First-principles data

Within CAM-B3LYP, Br₃Cs₂I in Cm (remark: doubtful: the cell and its end members may not have kept one structure) is found to have an energy of mixing from CsBr2 and CsI2 in the C2/m structure of -53.08 meV/atom.
Within GGA-PBEsol, BrCs₂I₃ in Cm (remark: doubtful: the cell and its end members may not have kept one structure) is found to have an energy of mixing from CsBr2 and CsI2 in the C2/m structure of -16.25 meV/atom.